Simulation summary

We ran PBEsol on monoclinic MnCoBiSb3 [Pm] (remark: doubtful: it includes the strain energy of another functional's geometry) and found that its excess enthalpy over a mechanical mixture of P2/m MnCoSb4 and P2/m MnCoBi4 is 2.895 meV per atom.